First-principles data

Crystal  Symmetry  System  Theory  Result  expt.
NbTiSe$_3$Te  P3m1, trigonal  (0001)-plane biaxial strain: +1.5%  LDA+SOC  electronic density of states near the Fermi level (within about 0.2 eV) 0.922 states/eV per atom  -
InPS4  I-4  -  r2SCAN meta-GGA  lattice constant a 5.742 angstrom; lattice parameter c 9.046 angstrom; density ρ 3.051 g/cc; mean nearest-neighbour distance 2.120 angstrom  a = 5.6 Å (tetragonal), density 3.177 g/cm³ (tetragonal, calculated from X-ray cell)